crystal & system & functional & remark & result \\
\hline
an O vacancy in amorphous InGaZnO4 (cooled at 3 K/ps) & Fermi level at the conduction band minimum, against ½O2 & DD-PBE0 & a learned potential made the glass; not checked against measurements & site-to-site standard deviation of the formation energy in charge state +2 0.80 eV \\
N on O's site in amorphous In-Ga-Zn oxide (In:Ga:Zn = 3:2:1) & Fermi level at the conduction band minimum, against ½N2 and ½O2 & DD-PBE0 & a learned potential made the glass; not checked against measurements, and a related check on crystals missed; a single hole may be bound too weakly & site-to-site standard deviation of the formation energy in charge state 0 0.23 eV \\
N_O in amorphous In-Ga-Zn-O (In:Ga:Zn = 2:3:1) & EF = E_CBM, μ referenced to ½N₂ and ½O₂ & HSE06 & a learned potential made the glass; not checked against measurements, and a related check on crystals missed; a single hole may be bound too weakly & site-to-site standard deviation of the formation energy in charge state 0 0.17 eV \\
V_O defect in amorphous In-Ga-Zn oxide, In/Ga/Zn = 1/3/2 & EF = E_CBM, μ = ½E(O₂) & HISS & a learned potential made the glass; not checked against measurements & site-to-site standard deviation of the formation energy in charge state +2 0.72 eV; site-to-site standard deviation of the formation energy in charge state 0 0.41 eV \\
amorphous indium zinc oxide (5:1 In:Zn) with one O replaced by Cl & EF = E_CBM, μ referenced to ½Cl₂ and ½O₂ & HSE06 (relaxed in HSE06) & a learned potential made the glass; not checked against measurements; some sites trap no further electrons & site-to-site standard deviation of the formation energy in charge state +1 0.24 eV \\
F_O in amorphous In-Ga-Zn-O (In:Ga:Zn = 5:1:3) & EF = E_CBM, μ referenced to ½F₂ and ½O₂ & HSE06 & a learned potential made the glass; not checked against measurements; some sites trap no further electrons; some of its traps are shallow in r2SCAN, and may ionise in a larger cell & site-to-site standard deviation of the formation energy in charge state -1 0.69 eV \\
N on O's site in amorphous Ga2O3 & Fermi level at the conduction band minimum, against ½N2 and ½O2 & HISS & a learned potential made the glass; not checked against measurements, and a related check on crystals missed; a single hole may be bound too weakly & site-to-site standard deviation of the formation energy in charge state 0 0.24 eV \\
a-In-Ga-O (In:Ga = 3:1) containing an F_i defect & EF = E_CBM, μ = ½E(F₂) & r2SCAN & a learned potential made the glass; not checked against measurements & site-to-site standard deviation of the formation energy in charge state -1 0.20 eV \\
V_O defect in amorphous In-Ga-Zn oxide, In/Ga/Zn = 2/1/3 & EF = E_CBM, μ = ½E(O₂) & HSE06 & a learned potential made the glass; not checked against measurements & site-to-site standard deviation of the formation energy in charge state +2 0.66 eV \\
F_O in amorphous In-Ga-Zn-O (In:Ga:Zn = 1:1:2) & EF = E_CBM, μ referenced to ½F₂ and ½O₂ & HISS & a learned potential made the glass; not checked against measurements; some of its traps are shallow in r2SCAN, and may ionise in a larger cell & site-to-site standard deviation of the formation energy in charge state -1 0.78 eV \\
a-In-Zn-O (In:Zn = 1:5) containing an O_i defect & EF = E_CBM, μ = ½E(O₂) & HSE06 & a learned potential made the glass; not checked against measurements, and a related check on crystals missed & site-to-site standard deviation of the formation energy in charge state 0 0.21 eV; site-to-site standard deviation of the formation energy in charge state -2 0.47 eV \\
an O vacancy holding two H in amorphous Ga-Zn oxide (Ga:Zn = 5:1) & Fermi level at the conduction band minimum, against ½O2 and ½H2 & r2SCAN & a learned potential made the glass; not checked against measurements & site-to-site standard deviation of the formation energy in charge state +2 0.57 eV; site-to-site standard deviation of the formation energy in charge state 0 0.63 eV \\
F on O's site in amorphous In-Ga oxide (In:Ga = 1:1) & Fermi level at the conduction band minimum, against ½F2 and ½O2 & r2SCAN & a learned potential made the glass; not checked against measurements; some sites trap no further electrons; some of its traps are shallow in r2SCAN, and may ionise in a larger cell & site-to-site standard deviation of the formation energy in charge state -1 0.56 eV \\
one H atom captured in an O vacancy in a-InGaZnO_x (In:Ga:Zn = 4:1:1) & EF = E_CBM, μ referenced to ½O₂ and ½H₂ & r2SCAN & a learned potential made the glass; not checked against measurements; some of its traps are shallow in r2SCAN, and may ionise in a larger cell & site-to-site standard deviation of the formation energy in charge state -1 0.44 eV \\
a-Ga-Zn-O (Ga:Zn = 1:2) containing an H_i defect & EF = E_CBM, μ = ½E(H₂) & r2SCAN & a learned potential made the glass; not checked against measurements; some of its traps are shallow in r2SCAN, and may ionise in a larger cell & site-to-site standard deviation of the formation energy in charge state -1 0.26 eV \\
O vacancy that has trapped two H in amorphous Ga–Zn oxide of composition Ga:Zn = 2:1 & EF = E_CBM, μ referenced to ½O₂ and ½H₂ & DD-PBE0 & a learned potential made the glass; not checked against measurements & site-to-site standard deviation of the formation energy in charge state +2 0.62 eV; site-to-site standard deviation of the formation energy in charge state 0 0.25 eV \\
amorphous indium zinc oxide (2:1 In:Zn) with one O replaced by Cl & EF = E_CBM, μ referenced to ½Cl₂ and ½O₂ & r2SCAN & a learned potential made the glass; not checked against measurements; the sites that gave a value needn't be typical; some sites trap no further electrons; some of its traps are shallow in r2SCAN, and may ionise in a larger cell & site-to-site standard deviation of the formation energy in charge state -1 0.72 eV \\
single H trapped at an O vacancy in amorphous In–Zn–O with an In:Zn cation ratio of 1:2 & EF = E_CBM, μ referenced to ½O₂ and ½H₂ & HISS & a learned potential made the glass; not checked against measurements & site-to-site standard deviation of the formation energy in charge state +1 0.30 eV \\
an O vacancy holding one H in amorphous In-Ga-Zn oxide (In:Ga:Zn = 3:1:2) & Fermi level at the conduction band minimum, against ½O2 and ½H2 & HISS & a learned potential made the glass; not checked against measurements & site-to-site standard deviation of the formation energy in charge state +1 0.29 eV \\
oxygen interstitial (O_i) in a-In-Ga-Zn-O with In:Ga:Zn = 2:1:2 & EF = E_CBM, μ = ½E(O₂) & DD-PBE0 & a learned potential made the glass; not checked against measurements, and a related check on crystals missed & site-to-site standard deviation of the formation energy in charge state 0 0.21 eV; site-to-site standard deviation of the formation energy in charge state -2 0.35 eV \\
an O vacancy holding two H in amorphous In-Zn oxide (In:Zn = 1:1) & Fermi level at the conduction band minimum, against ½O2 and ½H2 & HSE06 & a learned potential made the glass; not checked against measurements & site-to-site standard deviation of the formation energy in charge state +2 0.21 eV; site-to-site standard deviation of the formation energy in charge state 0 0.48 eV \\
Cl_O in amorphous In-Ga-Zn-O (In:Ga:Zn = 3:1:1) & EF = E_CBM, μ referenced to ½Cl₂ and ½O₂ & r2SCAN & a learned potential made the glass; not checked against measurements; some sites trap no further electrons & site-to-site standard deviation of the formation energy in charge state +1 0.63 eV \\
oxygen interstitial (O_i) in a-In-Ga-Zn-O with In:Ga:Zn = 1:4:1 & EF = E_CBM, μ = ½E(O₂) & r2SCAN & a learned potential made the glass; not checked against measurements, and a related check on crystals missed & site-to-site standard deviation of the formation energy in charge state 0 0.28 eV; site-to-site standard deviation of the formation energy in charge state -2 0.47 eV \\
hydrogen interstitial (H_i) in a-In-Ga-Zn-O with In:Ga:Zn = 4:2:3 & EF = E_CBM, μ = ½E(H₂) & DD-PBE0 & a learned potential made the glass; not checked against measurements & site-to-site standard deviation of the formation energy in charge state +1 0.17 eV; std. dev. of ΔEf among defect sites (charge state -1, only hydride sites kept at -1) 0.44 eV \\